First-principles data

HSE12 predicts that the (0001) face of rhombohedral polonium (thickness t = 12.6 Å) (remark: doubtful) has a DOS near EF (about ±0.2 eV) of 0.648 states/eV per atom.
HSE06 predicts that the (11-20) face of YAuSi (space group P-6m2, no. 187) (thickness t = 4.3 Å) has a DOS near EF (about ±0.2 eV) of 0.591 states/eV per atom.
HSE06 gives the (11-20) face of Ta4GaGeC2 (space group P-6m2, no. 187) (thickness t = 7.9 Å) a DOS near EF (about ±0.2 eV) of 0.365 states/eV per atom.
r2SCAN+SOC predicts that Y2ScGe2 (space group P4/mbm) has a DOS near EF (about ±0.2 eV) of 0.750 states/eV per atom.
vdW-DF3-opt2 gives HfZrNbS6 (space group P312, no. 149) a DOS near EF (about ±0.2 eV) of 0.486 states/eV per atom.
HSE06 predicts that a (100) film of ScPd2Cu (about 10 Å thick ({110} on the underlying tetragonal axes), with Au for the outermost Cu) has a DOS near EF (about ±0.2 eV) of 0.314 states/eV per atom.
HSEsol+SOC gives HfZrMoIr (space group F-43m) a DOS near EF (about ±0.2 eV) of 0.694 states/eV per atom and an average Fermi velocity of 4.626 10⁵ m/s.
r2SCAN+SOC gives the (110) surface of TaTcIrAl (space group F-43m) (10.9 Å film) a DOS near EF (about ±0.2 eV) of 0.440 states/eV per atom.
PBEsol gives the (100) surface of V2Sn (space group I4/mmm) (4.8 Å film) a DOS near EF (about ±0.2 eV) of 1.106 states/eV per atom.
HSE03 predicts that the (11-20) face of Sr2NiCu3Si2 (space group P3m1, no. 156) (thickness t = 6.1 Å) has a DOS near EF (about ±0.2 eV) of 0.546 states/eV per atom.
LDA gives the (110) face of MgSc3Ru2 (space group P4/mmm, no. 123) (thickness t = 6.8 Å) a DOS near EF (about ±0.2 eV) of 0.949 states/eV per atom.
PBEsol gives a (110) film of CeC2 (about 10 Å thick) a DOS near EF (about ±0.2 eV) of 1.764 states/eV per atom.
WC gives the (101) face of ThCr2Si2-type BaRh2As2 (thickness t = 11.5 Å) a DOS near EF (about ±0.2 eV) of 0.531 states/eV per atom.
optPBE-vdW predicts that the (100) face of BaAg2Ge2 (space group I4/mmm, no. 139) (thickness t = 9.1 Å) has a DOS near EF (about ±0.2 eV) of 0.439 states/eV per atom.
r2SCAN+D3(BJ) predicts that the (110) surface of ZrV4Ru5 (space group P4/mmm) (4.2 Å film) (remark: doubtful) has a DOS near EF (about ±0.2 eV) of 0.998 states/eV per atom.
HISS predicts that the (110) face of Zr3ZnIn2 (space group P4/mmm, no. 123) (thickness t = 4.4 Å) has a DOS near EF (about ±0.2 eV) of 1.207 states/eV per atom.
PBEsol gives Ca2PdAu (space group Fm-3m, no. 225) a DOS near EF (about ±0.2 eV) of 0.467 states/eV per atom and an average Fermi velocity of 6.876 10⁵ m/s.
HSE06 predicts that a slab cut parallel to the (110) plane of CaY2Ru (thickness t ≈ 10 Å (ordered-cell indices), Sr substitution at the outermost Ca sites) has a DOS near EF (about ±0.2 eV) of 0.795 states/eV per atom.
optB88-vdW gives a slab cut parallel to the (001) plane of Ir2NiGe4 (thickness t ≈ 11 Å (ordered-cell indices), Ru substitution at the outermost Ir sites) a DOS near EF (about ±0.2 eV) of 0.615 states/eV per atom.
LDA predicts that the (110) surface of Ir3Se2Te4 (space group C2/m) (7.7 Å film) has a DOS near EF (about ±0.2 eV) of 0.585 states/eV per atom.
r2SCAN+SOC predicts that copper germanide (space group Pm-3m, no. 221) has a DOS near EF (about ±0.2 eV) of 0.302 states/eV per atom and an average Fermi velocity of 10.15 10⁵ m/s.
HISS predicts that the (101) surface of Nb5W4Mo (space group P4/mmm) (6.3 Å film) has a DOS near EF (about ±0.2 eV) of 0.666 states/eV per atom.
HISS predicts that the (10-10) surface of HfZr2 (space group P6/mmm) (17.1 Å film) has a DOS near EF (about ±0.2 eV) of 0.637 states/eV per atom.
PBEsol gives the (100) face of Mg4RhNi (space group I422, no. 97) (thickness t = 9.3 Å) (remark: doubtful) a DOS near EF (about ±0.2 eV) of 0.476 states/eV per atom.
PBEsol predicts that the (100) surface of Au3SnSb2 (space group I4/mmm) (8.0 Å film) (remark: doubtful) has a DOS near EF (about ±0.2 eV) of 0.473 states/eV per atom.
r2SCAN gives the (100) surface of YVGe (space group P4/nmm) (7.7 Å film) (remark: doubtful) a DOS near EF (about ±0.2 eV) of 0.592 states/eV per atom, a degree of spin polarisation around EF of -19.14 % and a largest local spin magnetic moment μ_spin of 1.566 μ_B.
HISS predicts that the (001) face of Y2InN (space group Cmcm, no. 63) (thickness t = 12.0 Å) has a DOS near EF (about ±0.2 eV) of 0.458 states/eV per atom.
PBEsol gives the (10-10) face of BaPdAg2In4 (space group R-3m, no. 166) (thickness t = 6.7 Å) a DOS near EF (about ±0.2 eV) of 0.451 states/eV per atom.
rVV10 predicts that a sheet of ScGeSe3 (space group Cmc21) (2 layers) has a DOS near EF (about ±0.2 eV) of 0.331 states/eV per atom.
vdW-DF2 predicts that the (001) surface of Gd2CoAl4Ge2 (space group I4/mmm) (9.7 Å film) has a DOS near EF (about ±0.2 eV) of 0.793 states/eV per atom and a largest local spin magnetic moment μ_spin of 6.674 μ_B.
HSE06 gives a slab cut parallel to the (101) plane of PdAuAl4 (approx. thickness: 14 Å, orientation: {111} (parent cubic basis)) (remark: doubtful) a DOS near EF (about ±0.2 eV) of 0.373 states/eV per atom.
LDA gives Mo2CrRuN4 (space group P3m1) a DOS near EF (about ±0.2 eV) of 0.618 states/eV per atom.